{"formula": "orthorhombic Co-Ir-Zn compound CoIrZn6", "sg": "Pmm2, #25", "xc": "r2SCAN meta-GGA", "magnitude of the spin contribution to the cobalt magnetic moment in the presence of SOC [Bohr magnetons]": 1.38}
{"formula": "orthorhombic Cm2Se2S", "sg": "Cmcm, #63", "xc": "r2SCAN+rVV10", "absolute local spin moment on curium including SOC [Bohr magnetons]": 6.50}